Simulation summary

Calculations on pseudobrookite TiFe2O5 with HSE06 hybrid DFT (remark: with a line 91% as strong at 347 cm⁻¹) yield a HSE06 Raman shift of the most intense line of 671 cm^-1.

Calculations on NiSeO4 [Cmcm] with HSE06 hybrid DFT (remark: with a line 78% as strong at 916 cm⁻¹) yield a HSE06 Raman shift of the most intense line of 822 cm^-1.

With HSE06 hybrid DFT, we obtain for cotunnite-type BaCl2 (remark: with a line 91% as strong at 173 cm⁻¹) a HSE06 Raman shift of the most intense line of 122 cm^-1.

Calculations on orthorhombic TiLaO3 with HSE06 hybrid DFT (remark: with a line 74% as strong at 315 cm⁻¹) yield a HSE06 Raman shift of the most intense line of 654 cm^-1.

With HSE06 hybrid DFT, we obtain for Na2Cu5Si4O14 [P-1] (remark: with a line 87% as strong at 486 cm⁻¹) a HSE06 Raman shift of the most intense line of 101 cm^-1.

With HSE06 hybrid DFT, we obtain for In2Mn2O7 [Fd-3m] (remark: with a line 82% as strong at 525 cm⁻¹) a HSE06 Raman shift of the most intense line of 302 cm^-1.

With HSE06 hybrid DFT, we obtain for perovskite GaGdO3 (remark: with a line 94% as strong at 492 cm⁻¹) a HSE06 Raman shift of the most intense line of 243 cm^-1.

With HSE06 hybrid DFT, we obtain for Nb2Ca3O8 [Cmce] (remark: with a line 72% as strong at 303 cm⁻¹) a HSE06 Raman shift of the most intense line of 865 cm^-1.

Calculations on NiTi2O5 [Cmcm] with HSE06 hybrid DFT (remark: with a line 76% as strong at 607 cm⁻¹) yield a HSE06 Raman shift of the most intense line of 185 cm^-1.

With HSE06 hybrid DFT, we obtain for SnAlNaS4 [I-4] a HSE06 Raman shift of the most intense line of 266 cm^-1, a Raman scattering efficiency of the strongest peak above 50 cm⁻¹ (HSE06) of 514.7 10⁻⁹ per cm and steradian, a HSE06 differential Raman cross section per unit volume summed over all non-LO lines above 50 cm⁻¹ of 1649.3 10⁻⁹ per cm and steradian, a fraction of the total integrated Raman intensity in the strongest peak (HSE06) of 31 % and a highest Γ-point phonon frequency without LO–TO splitting (HSE06) of 460 cm^-1.

Calculations on PdNa2S2 [Cmc2_1] with HSE06+D3 (remark: with a line 99% as strong at 359 cm⁻¹) yield a HSE06 Raman shift of the most intense line of 309 cm^-1.

With HSE06 hybrid DFT, we obtain for MgHfF6 [Fm-3m] a HSE06 Raman shift of the most intense line of 264 cm^-1, a Raman scattering efficiency of the strongest peak above 50 cm⁻¹ (HSE06) of 14.4 10⁻⁹ per cm and steradian, a HSE06 differential Raman cross section per unit volume summed over all non-LO lines above 50 cm⁻¹ of 20.5 10⁻⁹ per cm and steradian, a fraction of the total integrated Raman intensity in the strongest peak (HSE06) of 70 % and a highest Γ-point phonon frequency without LO–TO splitting (HSE06) of 662 cm^-1.

Calculations on orthorhombic BaI2 with HSE06 hybrid DFT (remark: with a line 69% as strong at 58 cm⁻¹) yield a HSE06 Raman shift of the most intense line of 94 cm^-1.

With HSE06 hybrid DFT, we obtain for Sr2BN2Br [R-3m] (remark: with a line 86% as strong at 53 cm⁻¹) a HSE06 Raman shift of the most intense line of 299 cm^-1.

Calculations on Nb2Cd3O8 [Cmce] with HSE06 hybrid DFT (remark: with a line 86% as strong at 279 cm⁻¹) yield a HSE06 Raman shift of the most intense line of 865 cm^-1.

With HSE06+D3, we obtain for Bi2SrTe4 [R-3m] (remark: with a line 73% as strong at 52 cm⁻¹) a HSE06 Raman shift of the most intense line of 120 cm^-1.